- silanol-terminated α-quartz SiO<sub>2</sub>(0001) slab (geminal SiOH: 9.7 nm⁻²), C atom (bonded to 3 H and Al; one of 2 alike) of intact adsorbed AlMe2(OiPr), coverage = 0.70/nm2: PBEsol ΔSCF on r²SCAN+rVV10 geometries (remark: its lab check passed, but had no case like this) core-level C 1s binding energy (from the vacuum level of the adsorbate-free surface, calibrated to one measured line) 288.63 eV
- bare Mo(110), C atom (in C4H4S; bonded to H and 2 C, and to Mo of the surface; C-C 1.43 Å, C-surface Mo 2.59 Å) of reacted thiophene (rearranged), coverage 0.89 per nm²: RPBE ΔSCF on r²SCAN+rVV10 geometries (remark: its lab check passed, but had no case like this; other products may be lower) core-level C 1s binding energy (from the Fermi level, calibrated to one measured line) 284.53 eV
- O-precovered Ru(0001) (0.25 ML, hcp sites, 2×2), C atom (in C2H6ClSi; bonded to 3 H and Si; one of 2 alike) of reacted SiMe2Cl2 (split into C2H6ClSi (on O and Ru) and Cl (on Ru)), coverage = 0.99/nm2: r²SCAN ΔSCF on r²SCAN+rVV10 geometries (remark: its lab check passed, but had no case like this; other products may be lower; the hole is probably overscreened in this small cell) core-level C 1s binding energy (from the Fermi level, calibrated to one measured line) 284.44 eV
- AlN(0001), with NH2 on three in four of the top Al atoms and NH3 on the rest, C atom (bonded to H, O and 2 C) of intact adsorbed AlMe2(OiPr), coverage 1.00 per nm²: HSE06 ΔSCF on r²SCAN+rVV10 geometries (remark: its lab check passed, but had no case like this; the slab has an unscreened polarization field; the slab's own field lowers the top's lines by roughly 0.55 eV against the substrate's) core-level C 1s binding energy (from the vacuum level of the adsorbate-free surface, calibrated to one measured line) 290.39 eV